ordered Ge0.25Si0.75 (#166), V_{Ge}^{×} defect, 32-atom simulation cell / r2SCAN+D3(BJ) / density of electronic states g(E) within roughly 0.4 eV on either side of the Fermi level 0.464 states/eV per atom
ZrO2 (P42/nmc), neutral O vacancy, 24-atom cell / PBE0 / calculated maximum bandgap in the neighbourhood of the Fermi energy 3.520 eV / calculated HOMO-LUMO gap 2.738 eV [experiment: undoped ZrO2 (tetragonal, P42/nmc): band gap 5.8 eV]
ordered Ta0.5Nb0.5P2 (#8), Sn_{Nb} defect, 1 of 6 replaced / PET-MAD-S 1.6+D3(BJ) (machine-learned potential) / ΔE_sub 3.78 eV
MoReSe4 (Cm), sheet, 2 layers / PBE+D3(BJ) / density of electronic states g(E) within roughly 0.2 eV on either side of the Fermi level 0.426 states/eV per atom
CdHgZnTe3 (Cm) / Stillinger-Weber (force field) / Hill shear modulus 17.82 GPa / Young's modulus (Voigt–Reuss–Hill average) 47.30 GPa / Poisson's ratio (Voigt–Reuss–Hill average) 0.327 / vL (polycrystal) 3.239 km/s / vt (polycrystal) 1.643 km/s / θD from elastic constants 172.9 K
In4Ga2Se3S3 (Cm) / r2SCAN+D3(BJ) (remark: doubtful: it includes the strain energy of another functional's geometry) / formation energy from the elements -0.65 eV per atom
VAsBr (#156), 2D slab, 2-layer stack / PBE+D3(BJ) / average nearest-neighbor distance 2.517 Å / separation of the outermost nuclei along the surface normal 9.459 Å / mean spacing of neighbouring layers 6.154 Å
(110) zincblende TaC surface, 3.4 Å thin film / rev-vdW-DF2 (remark: doubtful: it includes the strain energy of another functional's geometry) / surface energy σ 2.64 J/m2 [experiment: TaC (phase not stated): mean surface energy 1.29 J/m² (1373 K)]